DFT results

Compound, Space group, System, Functional, Remark, Result
ZB indium monophosphide, -, "O interstitial, charge 0, C1 but nearly Cs symmetry, local vibrational mode: the 2nd highest of 5 found about its light atoms", r2SCAN meta-GGA, "the defect has a further local mode, which wasn't calculated", share of the mode's kinetic energy (on a P 1.58 Å from the defect's O) 0.42; share of the mode's kinetic energy (on the defect's O) 0.41; share of the mode's kinetic energy (on an In 2.06 Å from the defect's O) 0.11; angle of the motion from a ⟨110⟩ direction (for the defect's O) 17 degrees
wurtzite GaN, P63mc, "Al on Ga's site next to interstitial N, charge 0, C1 symmetry, local vibrational mode: the 4th highest of 6, in a phonon gap", r2SCAN meta-GGA, -, "share of the mode's kinetic energy (on an N 1.37 Å from the defect's N) 0.40; share of the mode's kinetic energy (on the defect's Al) 0.16; share of the mode's kinetic energy (on a Ga 1.86 Å from the defect's N) 0.10; share of the mode's kinetic energy (on a nearby Ga, the higher in share of 2 such) 0.09; share of the mode's kinetic energy (on a nearby Ga, the lower in share of 2 such) 0.08"
ZB gallium monoarsenide, -, "N–Si defect pair (N_As–Si_As), charge -1, Cs symmetry, local vibrational mode: the 3rd highest of 6", r2SCAN meta-GGA, -, share of the mode's kinetic energy (on the defect's N) 0.93; angle of the motion from a ⟨111⟩ direction (for the defect's N) 14 degrees